Compound & Space group & Case & Functional & Remark & Mean change in bond length after relaxation, relative to the as-cut structure [%] & Maximum wire width measured from nucleus to nucleus [Å] \\
\hline
hafnium nitride & Fm-3m, cubic & free-standing [111] nanowire (d = 0.61 nm), 20 atoms per repeat, as Hf10N10 & r²SCAN & partly reconstructed from the ideal cut; magnetic here, unlike the bulk, perhaps spuriously & -1.9 & 5.0 \\
OsAl & Pm-3m, cubic & free-standing [100] nanowire (d = 0.48 nm), 4 atoms per repeat, as Al2Os2 & r²SCAN & - & -3.9 & 2.8 \\